{"compound": "Th2FeIr5B2", "space_group": "P4/mbm", "method": "r2SCAN", "volume [Å³ per atom]": 16}
{"compound": "Er5Pd2Au", "space_group": "Cmcm", "method": "r2SCAN", "volume [Å³ per atom]": 24}
{"compound": "HfOS (hafnium oxysulfide)", "space_group": "P4/nmm", "method": "r2SCAN", "volume [Å³ per atom]": 13}
{"compound": "AgCuWTe4", "space_group": "I222", "method": "r2SCAN+rVV10", "volume [Å³ per atom]": 30}
{"compound": "Ca6Mg16Zn7", "space_group": "Fm-3m", "method": "r2SCAN", "volume [Å³ per atom]": 23}
{"compound": "AgMgGaSe3", "space_group": "Cm", "method": "r2SCAN+rVV10", "volume [Å³ per atom]": 25}
{"compound": "NaSc(CO3)2", "space_group": "R-3", "method": "r2SCAN", "volume [Å³ per atom]": 11}
{"compound": "HfZr35Ni11N12Po", "space_group": "P1", "method": "r2SCAN", "volume [Å³ per atom]": 16}
{"compound": "Pd2SiSe4", "space_group": "I4/m", "method": "rev-vdW-DF2", "volume [Å³ per atom]": 23}
{"compound": "Cr2CuB2", "space_group": "I-4m2", "method": "r2SCAN", "volume [Å³ per atom]": 9}
{"compound": "RhHf7V7W5O48", "space_group": "P1", "method": "r2SCAN", "volume [Å³ per atom]": 17}
{"compound": "BaLaCuH4O", "space_group": "Ama2", "method": "r2SCAN", "volume [Å³ per atom]": 15}